DFT results

PdAl intermetallic (space group P2_13), O at a vacancy of Pd near Pd on Al's site; r2SCAN (remark: another form has nearly the same energy); distance from the O defect atom to the nearest Pd site of the perfect lattice 1.26 Å